Formula & Case & Method & Remark & Shift in oxygen 1s binding energy from that of oxygen bonded to carbon and silicon in tetraethoxysilane vapour [eV] & Initial-state part of the O 1s shift (relative to O bonded to C and Si in gaseous Si(OEt)4) [eV] & Final-state (screening) part of the O 1s shift (relative to O bonded to C and Si in gaseous Si(OEt)4) [eV] \\
\hline
amorphous InGaZnO4 with a surface OH density of 6.9 nm⁻² & O atom (in C6H15O3Si; bonded to C and Si; accepting an H bond from O; one of 2 alike) of the adsorbed product of the step O-H* + Si(OEt)4 → O-Si(OEt)3* + EtOH, coverage 0.86 per nm² & r2SCAN ΔSCF on r2SCAN+rVV10 geometries & not checked against measurements; one small patch, and a learned potential made the glass; the surface is metastable, as it has a lower form; the product may have lower forms & -0.43 & 0.46 & -0.89 \\